First-principles data

According to r²SCAN+rVV10, HBr/a-HfO2 (coverage 0.8 nm⁻², clean starting surface) (1.20 nm² surface cell) (remark: one patch of a glass that a learned potential made) has a number of broken back bonds in the cell of 0.0.
At the r²SCAN+rVV10 level, rearranged fluorinated wurtzite ZnO(10-10) with surface F, after HF adsorption to a coverage of 4.5 nm⁻² (1.34 nm² surface cell) (remark: a rebuilt layer, which a real surface needn't reach) shows a number of broken back bonds in the cell of 14.